Computed values

Task: estimate the LAK result for neutral antisite Si on the Ti sublattice (site 1 of 2) in ZrTi3Si8 in Cm (calculated in a cell of 24 atoms).
Answer: density of states N(E) averaged over approximately EF ± 0.4 eV 0.277 states/eV per atom

Task: estimate the DFT-PBEsol result for a neutral Sb monovacancy in NiFeSb in R3m (calculated in a cell of 24 atoms) (remark: doubtful: the moment doesn't fit the electron count, so bands are partly filled on this k-mesh).
Answer: calculated electronic gap between occupied and empty levels 0.000 eV